At the GGA-PBEsol level, La-substituted polar orthorhombic ZrO2 with La on 6.25% of cation sites and 1.56% of the O sites vacant to compensate it ((001)-oriented film at +3% epitaxial strain, biaxial, one Zr30La2O63 special quasirandom structure, uniform switching through the Pbcm phase, oxygen ions passing through the cation planes) (remark: the same calculation in r2SCAN+rVV10 missed its lab check; real films switch at far lower fields) shows an intrinsic coercive field from the path's steepest slope (forward) of 13.9 MV/cm and an intrinsic coercive field from the path's steepest slope (backward) of 13.8 MV/cm.
At the rev-vdW-DF2 level, the reaction IrF6* + Al* → IrF5* + AlF* on Al/Ir-terminated IrAl(110) precovered with 3.9 Al per nm² (slab cell with a surface area of 1.02 nm²) (remark: the saddle is mainly another motion than the bond's breaking; further bonds break past the saddle) shows a Ir-F distance in the transition state (breaking bond) of 2.16 Å, a F-Al distance in the transition state (forming bond) of 4.69 Å, a magnitude of the transition state's imaginary frequency (rigid slab) of 161 cm-1, a net Bader charge on the adsorbate in the transition state of -2.48 e and a zero-point correction to the forward barrier of -0.02 eV.
According to HSE06 hybrid DFT, an oxygen divacancy (VO–VO) in monoclinic gallium(III) oxide (charge +1, spin 1/2, on the O site with 3 Ga at a mean 1.91 Å and the O site with 3 Ga at a mean 1.87 Å, about C1 symmetry, nucleus: Ga with 5 O at 1.91 to 2.04 Å, 3.34 Å from the atom with the most spin) (remark: this charge is never the stable one) has a quadrupole coupling eQVzz/h of ⁶⁹Ga of 29.7 MHz, a field-gradient asymmetry η of 0.14, a net spin on the atom (in its Voronoi cell) of 0.101 electrons, a net s spin on the atom (in its PAW sphere) of 0.013 electrons, a net p spin on the atom (in its PAW sphere) of 0.017 electrons and a net d spin on the atom (in its PAW sphere) of 0.007 electrons.
According to ωB97M-V//r2SCAN+rVV10, SiMe3Cl adsorbed on GaN(0001), with three F for every four top Ga atoms (coverage 0.95 per nm², reacted: split into SiC3H9 (on F) and Cl (on Ga), 1 Si-Cl bond opened) (remark: not checked against measurements; the slab has an unscreened polarization field; other products may be lower) has a reactive adsorption energy from the gas (negative if exothermic) of -2.20 eV.
At the DFT-LDA level, wurtzite GaN with Mg on 8.33% of the cation sites and Si on 8.33% of the cation sites ((0001) film at +2% biaxial strain, one quasi-random Ga40Mg4Si4N48 cell, single domain) (remark: not checked against measurements) shows an elastic constant C11 of 318 GPa, an elastic constant C12 of 104 GPa, an elastic constant C13 of 93 GPa, an elastic constant C33 of 342 GPa and an elastic constant C44 of 96 GPa.
At the PBEsol ΔSCF on r2SCAN+rVV10 geometries level, a C atom (bonded to 3 H and N; one of 3 alike) of intact adsorbed NMe3 on non-crystalline SiO2 carrying 4.1 fluorine atoms per nm² of surface (areal coverage of 0.69 per square nanometer) (remark: not checked against measurements; one small patch, and a learned potential made the glass; the surface is metastable, as it has a lower form) shows a core-level C 1s binding-energy shift (relative to C bonded to 3 H and N in gaseous NMe3) of 0.96 eV.
At the r2SCAN molecular dynamics level, the recoil ejection of SiHCl2 from the surface of HCl-modified H-Si(110) (originally one H on each top Si, 1.6 HCl/nm² added) (single trajectory, recoil energy 4.212 eV, whole SiHCl2 group kicked along the outward surface normal, 1 Si–Si bond to the surface, group's Si atom 1.09 Å below the topmost atom, 1.25 nm² cell, 0 K) shows a greatest force pulling the SiHCl2 back of 2.02 eV/Å, a rise of the SiHCl2 at the greatest force of 0.950 Å, an angle of its flight from the normal (as the SiHCl2 comes clear) of 15 degrees, a kinetic energy of its lateral motion (as the SiHCl2 comes clear) of 0.01 eV, a kinetic energy of its rotation and vibration (as the SiHCl2 comes clear) of 0.07 eV and a kinetic energy of the slab (as the SiHCl2 comes clear) of 0.63 eV.
According to r2SCAN with HSE06 band edges, a Re substitutional on Al (ReAl) in Al8SbAs7 [F-43m] (ordered-alloy host, Wyckoff position 16e, coordinated by 3 As and 1 Sb (mean bond length 2.49 Å)) (remark: such peaks were too low in GaN) has an emission peak if radiative (electron capture at charge +1) of 0.79 eV.
According to r2SCAN+rVV10, Y-doped antipolar orthorhombic Pbca HfO2 with 12.5% Y on the cation sites and 3.12% charge-compensating O vacancies on the O sites (lattice-matched to the polar phase's (111) plane under 0% biaxial strain, own minimum-energy orientation, cation disorder from a single Hf28Y4O62 SQS) has a volume per cation site of 33.68 Å³ and a mean in-plane stress (positive if tensile) of -0.8 GPa.
At the PW6B95-D3(BJ)//ωB97X-D3(BJ) level, the gas-phase protolysis Mo(CH2CHCH2)4 + N2H4 → Mo(CH2CHCH2)3(NH2NH) + CH3CHCH2 (remark: the same calculation in ωB97M-V missed its lab check on activation energies) shows an activation enthalpy at 298 K (from separated reactants, singlet path) of 92.0 kJ/mol.
According to r2SCAN ΔSCF on r2SCAN+rVV10 geometries, a surface Co atom (bonded to 9 Co, and to O of the adsorbate; 0.2 Å above the adsorbate-free surface's top heavy atom) beside intact adsorbed MeSO3H on adsorbate-free Co(0001) (areal coverage of 1.19 per square nanometer) (remark: its lab check passed, but had no case like this; at best metastable, as a reacted form is lower; about the mean of a spin-split line) has a core-level Co 2p3/2 binding-energy shift (relative to the substrate's own line) of -0.14 eV, an initial-state part of the Co 2p3/2 shift (relative to the substrate's own line) of -0.16 eV and a final-state (screening) part of the Co 2p3/2 shift (relative to the substrate's own line) of 0.02 eV.
According to harmonic transition-state theory on optB88-vdW//rev-vdW-DF2, HfBr4* + SiH3* → HfBr3* + SiH3Br* over Si-terminated HfSi(210), with the axes ordered b < c < a (remark: the same calculation in rev-vdW-DF2 missed its lab check on barriers; close to its periodic image, so may depend on the cell's size) has a log10 of the backward rate constant in s⁻¹ (300 °C, per site at unit coverages) of 3.4.
At the RPBE//rev-vdW-DF2 level, Ru(C6H6)(chd)* → Ru(cyclo[CCHCHCHCHCH])(chd)* + H* on the Ru(0001) surface carrying 7.5 adsorbed CO per nm² (1.59 nm² cell, chd: 1,3-cyclohexadiene) (remark: this method puts whole depositions too far uphill; an adsorbate's ring lies on the surface, and has nearly left its metal) shows a reaction energy (each species adsorbed separately) of -0.41 eV.
According to PBEsol on r2SCAN geometries, Cd impurity in rhodium metal (Rh) [Fm-3m] (remark: the same calculation in r2SCAN missed its lab check on differences between solutes) has an equilibrium activation energy of diffusion by vacancies, from its most stable site of 3.91 eV.
At the r2SCAN meta-GGA level, In migration by the vacancy mechanism in CaF2 [Fm-3m] (path: the lowest for long-range travel, on Ca's site, paired with a vacancy of Ca, charge -1) (remark: not checked against measurements) shows a lowest principal value of the saddle's elastic dipole less the ground state's orientation average (positive if it expands the crystal) of 3.8 eV, a middle principal value of the saddle's elastic dipole less the ground state's orientation average (positive if it expands the crystal) of 11.8 eV and a highest principal value of the saddle's elastic dipole less the ground state's orientation average (positive if it expands the crystal) of 14.6 eV.
According to CCSD(T)//ωB97X-D3(BJ), the gas-phase dissociative electron attachment e⁻ + TeMe(OSiMe3) → TeMe + OSiMe3⁻ (remark: not checked against measurements) has a thermochemical threshold energy at 0 K of -0.18 eV.
According to HSE06 (partly with r2SCAN force constants) + T-matrix, a Sn substitutional on C (SnC) in 4H-silicon carbide [P63mc] (4H, hexagonal C site, charge state +1, 1 unpaired electron) (remark: not checked against measurements; the defect's scattering is probably a little low; a charged defect's resonance can depend on the cell's size; leaves out scattering by the defect's spin or reorientation; rough, as its electronic state depends on the k-points) has a lowest resonant phonon-scattering frequency (sharp or broad, from the scattering phase shifts) of 3.5 THz.
At the r2SCAN meta-GGA level, an H atom (neighbours Ga at 1.72 Å (which has 2 O), In at 2.07 Å (5 O), In at 2.34 Å (5 O); nearest O at 2.58 and 2.86 Å) at an O vacancy holding one H (charge 0; as H on metal; the missing O was bonded to 3 In; nearest metals Ga at 2.0 Å, In at 2.3 Å, In at 2.3 Å, In at 2.6 Å and In at 3.7 Å) in a-InGaZnO (In:Ga:Zn = 4:1:1) (remark: a learned potential made the glass; the structure isn't a minimum in HSE06; it may ionize in a larger cell; this form is never the stable one in HSE06) shows a net s spin on the atom (in its PAW sphere) of 0.025 electrons.
At the DFT-LDA level, tetragonal (P42/nmc) Hf0.5Zr0.5O2 with Sc on 6.25% of the cation sites and P on 6.25% of the cation sites (stress-free, one quasi-random Hf14Zr14Sc2P2O64 cell) (remark: not checked against measurements; the tetragonal cell is distorted, and is tetragonal only on average) shows a shortest edge of the pseudocubic cell of 5.013 Å, a middle edge of the pseudocubic cell of 5.039 Å and a longest edge of the pseudocubic cell of 5.115 Å.
According to harmonic transition-state theory on optB88-vdW//rev-vdW-DF2, AlH(CH3)* → AlH* + CH3* on Al-terminated NiAl(100) (remark: the same calculation in rev-vdW-DF2 missed its lab check on barriers) has a log10 of the forward rate constant in s⁻¹ (200 °C) of 4.9, a log10 of the forward rate constant in s⁻¹ (300 °C) of 6.1, a log10 of the forward rate constant in s⁻¹ (400 °C) of 7.0 and a log10 of the backward rate constant in s⁻¹ (300 °C, per site at unit coverages) of 3.7.
According to RPBE//r2SCAN+rVV10, the reaction O(surface) + H2S(g) → S(surface) + H2O(g) on initially bare tetragonal SrTiO3(001), SrO-ended, after replacing 7.4 O per nm² by S (1.21 nm² slab cell) (remark: not checked against measurements; a rebuilt layer, which a real surface needn't reach) has a mean reaction energy (from zero up to this coverage) of -0.13 eV and a mean reaction energy (from 5.0 per nm² up to this coverage) of 0.79 eV.
According to harmonic transition-state theory on optB88-vdW//rev-vdW-DF2, the reaction SiH2I2* → SiH2I* + I* on Si-terminated TaSi2(10-12) precovered with 3.9 N(CH3)2 per nm² (slab cell with a surface area of 1.53 nm²) (remark: the same calculation in rev-vdW-DF2 missed its lab check on clean surfaces' barriers; the layer rearranges into a higher form than its reference, and a lower one may exist; any barrier to entering the layer is left out; only an estimate, as no saddle converged) has a log10 of the reaction probability per collision from the gas (300 °C, if the layer doesn't block it) of -8.2.
At the rev-vdW-DF2 level, a parallel-stacked MgCl2 (top)/HfS2 (bottom) bilayer in the AbC AbC configuration (stacking notation starts at the bottom, capitals mark anions, common in-plane lattice imposed on the layers) (remark: not checked against measurements) shows a valence band maximum relative to the vacuum above of -6.432 eV and a conduction band minimum relative to the vacuum above of -5.234 eV.
According to r2SCAN-D4/SMD//B3LYP-D4 with 12 explicit outer waters, the acid dissociation [Cr(C4H4O6)(H2O)4]⁺(aq) ⇌ [Cr(C4H3O6)(H2O)3](aq) + H2O + H⁺(aq) (ligand, in any protonation state: L-tartrate) (remark: the same calculation in ωB97M-V/SMD missed its lab check; the method's mean absolute error on like measurements is 2.6 log units) has a pKa at 25 °C of 1.0.